Computed values

Task: estimate the MACE-MPA-0 (machine-learned potential) result for ZrCo4Al5 (space group P4/mmm).
Answer: lowest optical phonon frequency at Γ (imaginary shown as negative) 88.32 cm^-1

Task: estimate the SCAN+rVV10 result for triclinic ordered ZrMo₁.₅W₀.₅O₈ (space group P1, #1) (biaxially strained by -0.5% in the (001) plane).
Answer: calculated smallest direct gap 3.384 eV

Task: estimate the r2SCAN result for monoclinic CoGe₈Pd₂Ru (space group C2, #5).
Answer: formation energy per atom -0.1 eV per atom

Task: estimate the HSE12s result for orthorhombic ordered Hf₂Fe₂CuRhAl₀.₅In₁.₅ (space group Fmm2, #42) (biaxially strained by -1% in the (001) plane).
Answer: total magnetic moment per atom 0.3 Bohr magnetons per atom

Q: What does LDA give for triclinic C₆H₈B₂O₄ (space group P1̄, #2)?
A: The electron band mass is 1.70 m_0.

Task: estimate the MACE-MPA-0 (machine-learned potential) result for triclinic CoNi₂Sb₈ (space group P1̄, #2).
Answer: GH 29.19 GPa, E_VRH 78.14 GPa, polycrystalline Poisson's ratio ν (Hill average) 0.338, longitudinal sound speed in the polycrystalline material 3.967 km s⁻¹, transverse elastic wave velocity in the polycrystal 1.961 km s⁻¹ and Debye temperature ΘD from the average sound velocity 230.9 K

Task: estimate the r2SCAN+rVV10 result for orthorhombic BiHf₄Ni₄Sb₃ (space group Amm2, #38).
Answer: calculated electronic band gap 0.0 eV

Task: estimate the rSCAN result for chalcopyrite CdSnP2 (space group I-42d) (+5.4% shear strain between [110] and [001]).
Answer: hole conductivity effective mass (directional harmonic mean) 0.158 m_0

Q: What does HLE16 give for monoclinic Ca₂O₁₀P₂U (space group C2/m, #12)?
A: The calculated smallest direct gap is 1.093 eV.

Task: estimate the PET-OMAD-S (machine-learned potential) result for Cd2Zn4S5Te (space group P3).
Answer: volume per atom 22 Å³/atom

Q: What does PET-OMat-S (machine-learned potential) give for cubic AlCuGaNi (space group F4̄3m, #216)?
A: The formation energy per atom is -0.3 eV per atom.

Q: What does mBJ give for orthorhombic ordered Cd₀.₂₅Hg₀.₇₅S (space group Fmm2, #42)?
A: The calculated electronic band gap is 1.1 eV.